Calculated properties

[r2SCAN meta-GGA] V_O + 2 F near the amorphous SiO₂/amorphous InGaZnO₄ interface, model 2, in the amorphous InGaZnO₄, 3.2 Å away from interface 1 (remark: one site in one model; includes a wider rearrangement of the stack; not checked against measurements): energy released on binding 2 free F atoms at constant charge 0 = 10.13 eV, E_bind(2 F) referenced to free atoms, positive for binding, at EF = EC of a-InGaZnO₄ = 10.13 eV
[HSE06 hybrid DFT] alpha-quartz GeO₂, nitrogen substituting for oxygen, charge 0, spin 1/2, about C1 symmetry, nucleus: O with 2 Ge at 1.74 to 1.75 Å, 2.89 Å from the atom with the most spin: ¹⁷O HFC principal value Aii (lowest in magnitude) = -1.85 MHz, principal component of A(¹⁷O) with the second-largest magnitude = -2.01 MHz, largest-magnitude principal value of the ¹⁷O hyperfine tensor = -13.6 MHz, core-polarization contribution to the ¹⁷O isotropic hyperfine coupling constant = 2.93 MHz
[PBE0-D3(BJ)//ωB97X-D3(BJ)] gas-phase dissociative electron attachment e⁻ + SiCpF → SiCp⁻ (rearranged) + F (remark: not checked against measurements; a ground state's spin is unsure): 0 K thermochemical threshold energy = 5.50 eV
[a collision-limit estimate on PBE0-D3(BJ)] gas-phase reaction IrCp(chd) → IrCp + chd, chd: 1,3-cyclohexadiene (remark: not checked against measurements): upper limit of log10 k∞ (k∞ in s⁻¹) at 200 °C = -30.6, upper limit of log10 k∞ (k∞ in s⁻¹) at 300 °C = -21.7, upper limit of log10 k∞ (k∞ in s⁻¹) at 400 °C = -15.4
[harmonic transition-state theory on optB88-vdW//rev-vdW-DF2] decomposition of chemisorbed or physisorbed AlClI to surface-bound AlI and Cl on Al/Ir-terminated IrAl(110) (remark: the same calculation in rev-vdW-DF2 missed its lab check on barriers): log10 of the forward rate coefficient in s⁻¹ at 200 °C = 3.7, log10 of the forward rate coefficient in s⁻¹ at 300 °C = 5.2, log10 of the forward rate coefficient in s⁻¹ at 400 °C = 6.2, log₁₀(k_−1/s⁻¹), reverse step, per site with θ = 1 for each reacting adsorbate, T = 300 °C = 8.2
[r2SCAN meta-GGA] a-InGaZnO (In:Ga:Zn = 1:3:6), Ga atom (bonded to 4 O; 2.49 Å from the defect) at an O vacancy (charge +2; the missing O was bonded to 1 Ga and 3 Zn; nearest metals Zn at 2.1 Å, Zn at 2.4 Å, Ga at 2.5 Å, Ga at 2.9 Å and Zn at 3.2 Å) (remark: such values missed their lab check; a learned potential made the glass; the structure isn't a minimum in HSE06; includes a lasting rearrangement of the glass; the sign means little, as η is near 1): ⁷¹Ga quadrupole coupling constant (C_Q) = -9.5 MHz, quadrupole asymmetry parameter η = 0.91
[r2SCAN+rVV10] SiF4 adsorbed on fluorinated β-Ga2O3(010), with 2.9 terminal F and 8.7 bridging F per nm², coverage 0.73 per nm², intact (remark: the surface is metastable, as it has a lower form): shortest F_ads–Ga_surf bond distance = 2.15 Å, maximum change in Si–F bond length upon adsorption = 0.050 Å
[r2SCAN meta-GGA] a-GaZnO (Ga:Zn = 1:2), O atom (bonded to 4 Zn; 3.96 Å from the defect) at interstitial H (charge +1; as a hydroxyl; nearest metals Zn at 2.5 Å, Zn at 2.5 Å, Zn at 2.7 Å, Zn at 2.9 Å and Zn at 3.2 Å) (remark: such values missed their lab check; a learned potential made the glass; includes a lasting rearrangement of the glass): ¹⁷O NMR quadrupolar coupling parameter C_Q = 2.23 MHz, quadrupole asymmetry parameter η = 0.62
[r2SCAN on HSE06 geometries] β-Si3N4 (P63/m), Mg on Si's site, charge -1, spin 1/2, about Cs symmetry, nucleus: Si with 4 N at 1.73 to 1.74 Å, 3.34 Å from the atom with the most spin, mean of 4 alike: N↑ − N↓ in the atom's Voronoi cell = 0.000 electrons
[PBE0-D3(BJ)//ωB97X-D3(BJ)] gaseous ScCl3(OH2), name: aquatrichloroscandium (remark: not checked against measurements): IE_v = 10.60 eV, adiabatic ionisation potential (AIP) = 10.00 eV, vertical electron affinity (VEA) = 0.64 eV, adiabatic electron affinity = 1.03 eV, first VDE of the corresponding monoanion = 1.79 eV
[r2SCAN meta-GGA] Al-terminated Os2Al3-type Ru2Al3(101) with a flat, clean surface, cut with its top layer 0.58 Å above the next (Al) layer, termination variant 1, primitive surface cell: surface interlayer relaxation Δd12/d0 (negative for contraction) = -43.0 %
[ωB97X-D3(BJ)] gaseous SnH3(iPr)⁺, doublet, in loosely held pieces, cation of: trihydrido(isopropyl)tin: charge on the Sn atom from Hirshfeld population analysis (HPA) = 0.64 e, Hirshfeld spin density on Sn = 0.52
[r2SCAN on r2SCAN+rVV10 geometries] hydroxylated MgO(111) (13.1 bridging OH/nm²), Ti atom (bonded to 4 Cl, and to O of the surface) of intact adsorbed TiCl4, surface coverage 1.09 nm⁻² (remark: a bond of the surface opens; less sure, as electrons probably drifted into a level that the hole pulls down): Bader atomic charge q(Ti) in the core-hole final state, hole charge counted = 1.85 e, Bader electrons gained by the adsorbate upon core-hole creation (overestimates the charge transfer) = 0.43
[scalar-relativistic r2SCAN] single gas-phase pair of neutral N and Mg atoms, most stable electronic state found within the spin-unrestricted approach: ⟨S²⟩ value at R = 0.3 Å = 0.76, ⟨S²⟩ value at R = 0.35 Å = 0.76, ⟨S²⟩ value at R = 0.4 Å = 0.93, ⟨S²⟩ value at R = 0.45 Å = 0.79, ⟨S²⟩ value at R = 0.5 Å = 0.76, ⟨S²⟩ value at R = 0.6 Å = 0.75
[HSE06-D3//r2SCAN+rVV10] HBr adsorbed on hydroxylated bixbyite In2O3(111), with 3.4 bridging OH per nm², coverage 0.56 per nm², reacted: split into Br (on In) and H (on O), 1 Br-H bond opened (remark: not checked against measurements; other products may be lower): energy change on reactive adsorption of the gas-phase molecule (negative if exothermic) = -2.29 eV
[ωB97M-V//r2SCAN+rVV10] BuSH adsorbed on amorphous HfO2 with 6.7 OH per nm², molecular adsorption, coverage 0.84 nm⁻² (remark: not checked against measurements; one small patch, and a learned potential made the glass): energy of adsorption, negative when adsorption is favorable = -1.16 eV